La2Rh3IrGe4 (P-4m2) | r²SCAN | per-atom electron population of the occupied La(5d) states 2.1 | centre of gravity of the occupied La 5d states with respect to the Fermi energy -2.91 eV | per-atom electron population of the occupied La(4f) states 0.2 | centre of gravity of the occupied La 4f states with respect to the Fermi energy -2.17 eV | per-atom electron population of the occupied Rh(4d) states 8.3 | centre of gravity of the occupied Rh 4d states with respect to the Fermi energy -3.12 eV